Computed values

Formula & Case & Functional & Remark & Uptake rate ratio, Ru(0001) versus fluorinated Si$_{3}$N$_{4}$ (log10), at 250 °C & Uptake rate ratio, Ru(0001) versus fluorinated Si$_{3}$N$_{4}$ (log10), at 350 °C \\
\hline
clean Ru(0001) against amorphous Si$_{3}$N$_{4}$ bearing 4.3 F/nm² and 4.3 NH/nm² & initial uptake of bis(ethylcyclopentadienyl)ruthenium with no inhibitor, precursor partial pressure 10 Pa & transition-state theory on optB88-vdW//r²SCAN+rVV10 (no better than guessing on published processes) & r2SCAN+rVV10 missed its lab check on sticking probabilities; first steps on ideal surfaces, not a film's selectivity; one patch of a glass that a learned potential made; the slab has a lower form; this approach missed its lab check on selectivity; uptake on Ru(0001) may be too high & 19.0 & 15.9 \\